Simulation summary

r2SCAN meta-GGA gives the O interstitial near the amorphous Al2O3/bixbyite In2O3(001) interface (0.4 Å into the amorphous Al2O3 from interface 2, bonded to 2 Al + 1 In at charge +2, bonded to 4 Al at charge -2) (remark: one site in one model; a metastable level in HSE06; the glass itself may hold the carrier; the defect moves or rebonds away from this site; its depth differs with its charge; the same calculation in HSE06 missed its lab check) a 0/-1 transition level above the VBM of bixbyite In2O3 of 1.55 eV.